Calculated properties

Calculations on CrB2 (Cmmm, #65) (↑↑↓↓ spin order) with r²SCAN (remark: doubtful: it includes the strain energy of another functional's geometry) yield a total energy with respect to the solution started from parallel spins of -53.49 meV per Cr atom.
Calculations on BaCuCrAs2 (I-4m2) (spins up-up-down) with r²SCAN (remark: doubtful) yield a total energy with respect to the solution started from parallel spins of 300.2 meV per Cr atom.